DFT results

PBE0-D3(BJ)//ωB97X-D3(BJ) predicts that the removal of one fluorine atom from an isolated CHFClI molecule to leave CHClI (remark: not checked against measurements) has a bond dissociation energy at 0 K of 4.40 eV.
ωB97M-V//r²SCAN+rVV10 with a CCSD(T) cluster correction predicts that the etch step (*O)2SiF2 + H2O(g) → (*O)SiF2(OH) + *OH (H2O breaking the Si-O back bond; once the site has reacted with 1 HF) on OH-terminated α-cristobalite SiO2(101) (4.9 single silanols/nm²) (1.63 nm² cell) (remark: r2SCAN+rVV10 missed its lab check on barriers; a higher saddle may lie on the way) has an activation barrier (from the adsorbed state) of 1.54 eV, a transition-state energy (relative to the separated reactants) of 0.89 eV and a reverse barrier of 1.00 eV.
r²SCAN gives an In atom (bonded to 5 O; 2.07 Å from the defect) at an O vacancy (charge +2; the missing O was bonded to 1 In and 2 Ga; nearest metals In at 2.1 Å, Ga at 2.6 Å, Ga at 2.7 Å, Ga at 2.8 Å and Zn at 3.0 Å) in amorphous InGaZnO4 (remark: not checked against measurements; a learned potential made the glass; includes a lasting rearrangement of the glass; without the cell's charged background, about 0.2 eV higher per unit of positive charge; with the core hole its sign may differ) an initial-state In 1s binding-energy shift (relative to its element's mean in the defect-free film) of 0.39 eV and an initial-state In 1s binding-energy shift (relative to the same atom without the defect) of 0.45 eV.
PBEsol predicts that trigonal Ag5Pb2O6 (P-31m, no. 162) (r2SCAN structure) has a product ρλ of resistivity and mean free path (constant mean free path, along a) of 41.8 ×10⁻¹⁶ Ω m², a product ρλ of resistivity and mean free path (constant mean free path, along c) of 81.7 ×10⁻¹⁶ Ω m² and a product ρλ of resistivity and mean free path (constant mean free path, from the conductivity's mean over directions) of 49.9 ×10⁻¹⁶ Ω m².